Simulation summary

According to HSE06, NaNdTiO4 (P4/nmm) (remark: doubtful) has a theoretical largest spacing between adjacent energy levels near the Fermi level of 4.062 eV.

At the PBEsol level, a silver-on-tungsten substitution in Ba₂WO₅ (No. 62) (sublattice concentration 1/4) shows a total spin magnetic moment of the cell of 1 μ_B and a maximum atom-resolved spin moment of 0.228 μ_B.

At the HSE06 level, an Y₆GaAs₂(101̄0) slab (No. 189) (20.3 Å thick film) shows a density of states within about 0.2 eV of the Fermi energy of 0.719 states/eV per atom.

According to PBEsol, a Cs₂SrMnBr₆(101̄0) slab (No. 164) (20.0 Å thick film) has a maximum atom-resolved spin moment of 4.475 μ_B.

At the optB86b-vdW level, a nitrogen-on-phosphorus substitution (next to 3 Nb and 3 Ta) in TaNbMoP₃ (No. 156) (sublattice concentration 1/12) shows a density of states within about 0.4 eV of the Fermi energy of 0.368 states/eV per atom.

According to r2SCAN, a MgBi₂O₄(010) slab (No. 12) (5.0 Å thick film) has a surface energy per unit area of 1.05 J m⁻².

According to CHGNet 0.3.0+D3(BJ) (machine-learned potential), SrCaNi4F12 (C2/m) has a modulus of rigidity (Hill average) of 18.00 GPa, a Young's modulus E in the Hill approximation of 48.77 GPa, a maximum zone-centre vibrational frequency of the computational cell of 395.0 cm-1, an enthalpy of mixing ΔH_mix from the P3̄1m end members SrNi₂F₆ and CaNi₂F₆ of 3.975 meV atom⁻¹, a ν_VRH of 0.354 and a polycrystalline P-wave velocity of 4.440 km s⁻¹.

According to PBEsol, La3YN4 (Pm-3m) has a volume per atom of 17.2 Å³/atom.

According to PBEsol, the (010) surface of V2Se3 (P21/m) (9.8 Å film) has a WF of 4.92 eV.

At the HSE06 level, an YPt₂Cu₂(100) slab (No. 139) (5.6 Å thick film) shows a theoretical band gap of 0.00 eV.

At the MACE-MPA-0 (machine-learned potential) level, ordered Ba₀.₅Ca₀.₅Au (No. 123) (remark: without LO-TO splitting) shows a highest optical phonon frequency at Γ of 147 cm-1.

At the PBEsol+DMFT level, a neutral vacant sulfur site (next to 2 Ag, 1 Cr and 2 Ti) in AgCrTiS₄ (No. 3) (supercell of 28 atoms) shows a max. long-lived d moment (PM state) of 3.347 μ_B and a maximum instantaneous local moment of a d shell of 3.554 μ_B.

According to rev-vdW-DF2, a NbAu₄(001) slab (No. 139) (10.2 Å thick film) has a density of states within about 0.2 eV of the Fermi energy of 0.472 states/eV per atom.

At the r2SCAN+rVV10 level, a neutral vacant tellurium site (site 6 of 6) in Cd₃HgZn₂Te₆ (No. 1) (36-atom supercell, elemental reference states) shows an energy of formation of 1.80 eV.

At the HSE06 level, Mo substituting for Hf in HfZr4Zn5 (P4/mmm) (1 in 4) shows a theoretical electronic gap between occupied and empty levels of 0.000 eV.

At the r2SCAN+rVV10 level, a ruthenium-on-indium substitution in zincblende indium nitride (sublattice concentration 1/16) shows a theoretical largest spacing between adjacent energy levels near the Fermi level of 0.255 eV and a theoretical electronic gap between occupied and empty levels of 0.000 eV. Measurements on undoped InN (zincblende, F-43m) find a band gap of 0.61 eV (direct).

At the LDA level, an ordered Ga₀.₂Al₀.₈N(100) slab (No. 82) (10.4 Å thick film) shows a theoretical band gap of 0.74 eV.

At the PBEsol level, a thin film exposing the (100) face of SrMnSi (roughly 10 angstroms thick, using the ordered phase's crystallographic axes, outermost strontium atoms replaced by barium) shows a density of states within about 0.2 eV of the Fermi energy of 0.759 states/eV per atom, a spin polarization near the Fermi level of -18.79 % and a maximum atom-resolved spin moment of 2.374 μ_B.

According to PET-OMat-S (machine-learned potential), a tellurium-on-bromine substitution (4-fold site) in CsLi₂Br₃ (No. 115) (sublattice concentration 1/24) has an energy of substitution of 3.04 eV.

According to MS-PBEl, a neutral tin-on-lead antisite defect (site 2 of 2) in Pb₂CdSnS₄ (No. 25) (32-atom supercell, elemental reference states) (remark: doubtful: it includes the strain energy of another functional's geometry) has an energy of formation of 0.34 eV.

According to HSE06, a cadmium-on-copper substitution in LiCu₂Si (No. 225) (sublattice concentration 1/16) has a density of states within about 0.4 eV of the Fermi energy of 0.181 states/eV per atom.

According to PBEsol0, ST12 germanium has a theoretical largest spacing between adjacent energy levels near the Fermi level of 1.682 eV and a theoretical electronic gap between occupied and empty levels of 1.682 eV.

According to r2SCAN, the (100) surface of Ti4CrGa3 (I4/mmm) (4.3 Å film) has an avg. NN distance rNN of 2.559 Å, a slab thickness between the outermost nuclei of 2.647 Å and a minimum distance between any two atoms of 2.365 Å.

According to HISS, a thin film exposing the (100) face of Sc₃SiSe (thickness ≈ 15 Å, indices referred to the ordered cell) has a theoretical band gap of 0.00 eV.

At the MS-B86bl level, La₃Pd₅Si (No. 12) shows a density of states within about 0.4 eV of the Fermi energy of 0.514 states/eV per atom.

At the r2SCAN level, a neutral vacant silver site (site 2 of 6) in Ag₁₅In₄Bi (No. 123) (supercell of 40 atoms) shows an average displacement of first-nearest-neighbor atoms away from the defect site of -0.039 Å and a maximum host-atom displacement of 0.105 Å.

At the r2SCAN level, FeAg₃F₇ (No. 65) (remark: not the ground state) shows a ΔHf of -1.75 eV atom⁻¹.

According to r2SCAN, a neutral Sc vacancy in Sc2NiAg (P4/mmm) (32-atom cell) has a density of states within about 0.4 eV of the Fermi energy of 0.680 states/eV per atom.

According to LDA, a MoPt₂(001) slab (No. 71) (16.5 Å thick film) has a WF of 5.43 eV.

At the SevenNet-l3i5 (machine-learned potential) level, a neutral vacant copper site in ordered Ba₀.₅Sr₀.₅CuSF (No. 99) (32-atom supercell, elemental reference states) shows an energy of formation of -0.06 eV.

At the SevenNet-0 (machine-learned potential) level, Ca₃PbGe₂O₈ (No. 5) shows a bulk modulus of 86 GPa.

At the PBEsol level, a gallium-on-aluminum substitution (10-fold site) in PdAl₂ (No. 62) (sublattice concentration 1/16) shows a density of states within about 0.4 eV of the Fermi energy of 0.223 states/eV per atom.